- InGaZnO₄ in a low-density amorphous state at 5.24 g/cm³, Zn atom (with a share of the trapped electrons; neighbours O at 1.92, 1.94 and 2.02 Å; nearest metal In at 2.64 Å; 1.94 Å from the defect) at an O vacancy holding one H (charge -1; as H on metal; the missing O was bonded to 1 In, 1 Ga and 1 Zn; nearest metals In at 1.5 Å, Ga at 1.7 Å, Zn at 1.9 Å, Zn at 3.4 Å and Zn at 3.4 Å): r2SCAN meta-GGA (remark: a learned potential made the glass; metals trap two of the electrons, and in HSE06 such forms are almost never as stable as charge +1) increase in s-electron count within the atomic sphere relative to the same atom without the defect 0.05